First-principles data

PBEsol predicts that Ni2AuSn (space group Fm-3m) has an elastic constant C44 of 75.92 GPa and a Poisson's ratio (Hill average) of 0.416.

rVV10 gives Ga2 In2 Se3 Te3 (space group Cm, monoclinic) a formation energy of -0.4 eV/atom.

HSE06 predicts that Ag1 Pt1 Sb1 Zn1 (space group F-43m, cubic) has a lowest optical phonon at the zone centre (negative if imaginary) of -29.58 cm⁻¹.

PBEsol predicts that Ga4AlAs2Bi3 (space group Imm2) (remark: without LO-TO splitting) has a highest zone-center phonon of 321 cm-1.

PET-OMat-S (machine-learned potential) gives Au1 Zn3 Zr4 (space group P4/mmm, tetragonal) (remark: without LO-TO splitting) a highest zone-center phonon of 184 cm-1.

MACE-MPA-0 (machine-learned potential) gives Cu1 Ir1 (space group R-3m, rhombohedral) a formation energy of 0.1 eV/atom.

HSE06 gives Al1 In5 N3 P3 (space group P3m1, trigonal) ([0001]–[1-100] shear strain: +5.4%) a calculated band gap of 0.0 eV.

PET-MAD-S 1.6 (machine-learned potential) gives Ta3TiW4 (space group Cmmm) a lowest optical phonon at the zone centre (negative if imaginary) of 110.1 cm⁻¹.

r2SCAN predicts that chalcopyrite AgAlS2 (uniaxial strain ε = +1% along [001]) has a lowest optical phonon at the zone centre (negative if imaginary) of 37.76 cm⁻¹, a mean electronic relative permittivity of 5.261, a long-wavelength refractive index (mean over directions) of 2.294 and a birefringence (extraordinary less ordinary index) of -0.067. Measurements on unstrained AgAlS2 (chalcopyrite, I-42d) find a refractive index of 2.3.

r2SCAN+rVV10 predicts that V4 W1 Zr1 (space group F-43m, cubic) has a volume of 15 Å³/atom.

r2SCAN predicts that Cl6 Rb3 Y1 (space group R-3, rhombohedral) has a density of 2.612 g/cm³, a mean distance to the nearest neighbour of 2.832 Å, a lattice constant a of 8.120 Å, a lattice constant c of 18.64 Å and a mean distance from the Cl site to its first shell of neighbours of 2.644 Å.

r2SCAN predicts that F6 Ge1 K1 La1 (space group P3, trigonal) has an elastic constant C13 of 19.10 GPa, an elastic constant C33 of 94.49 GPa, an elastic constant C44 of 18.86 GPa, a Poisson's ratio (Hill average) of 0.264, a longitudinal speed of sound in a polycrystal of 4.066 km/s and a transverse speed of sound in a polycrystal of 2.303 km/s.

r2SCAN gives Ta1 Ti1 W6 (space group Amm2, orthorhombic) a density of states within about 0.2 eV of the Fermi level of 0.621 states/eV per atom.

HSE06 predicts that Au1 K1 Se2 (space group P4/mbm, tetragonal) (-3% (100) biaxial strain) has a calculated band gap of 1.8 eV.

r2SCAN gives Pb1 S1 Se1 Sr1 (space group R3m, rhombohedral) a lowest optical phonon at the zone centre (negative if imaginary) of 50.80 cm⁻¹, a mean lattice thermal conductivity at 300 K of 1.363 W/(m K), a lattice thermal conductivity across the c axis at 300 K of 1.383 W/(m K), a lattice thermal conductivity along the c axis at 300 K of 1.325 W/(m K) and a mean lattice thermal conductivity at 300 K with a single isotope of each element of 1.368 W/(m K).

PBEsol gives Cu2 Hg1 S4 Sn1 (space group I-42m, tetragonal) (+0.75% (001) biaxial strain) an energy relative to the unstrained cell of 0.518 meV/atom and a mean in-plane stress, positive in tension of 0.534 GPa.

HSE06 gives ordered Sc0.5Al0.5N (space group P4/mmm, tetragonal) (external pressure of 3 GPa) a calculated smallest direct gap of 1.794 eV.

r2SCAN predicts that Ag3 S2 Se2 V1 (space group Cmm2, orthorhombic) (remark: doubtful) has an electron effective mass of 3.88 m_e.

BEEF-vdW predicts that NbWSe3Te (space group P3m1) has a volume of 24 Å³/atom.

LDA gives Mo2GaC (space group C2/m) a density of states within about 0.2 eV of the Fermi level of 0.908 states/eV per atom and a mean Fermi velocity of 3.471 10⁵ m/s.

HSE06 gives thortveitite-type Mn2As2O7 (remark: not the ground state) a formation energy of -1.6 eV/atom.

PBEsol gives HfCuSn (space group F-43m) a resistivity at 300 K of 22 μΩ cm.

GAM predicts that MgPb3O4 (space group P-43m) has a volume of 20 Å³/atom.

r2SCAN predicts that Ag2 P4 Sn2 Sr3 (space group P-3m1, trigonal) (lattice fixed to that of Sr3Ag2Zn2P4) has a lowest optical phonon at the zone centre (negative if imaginary) of 31.15 cm⁻¹.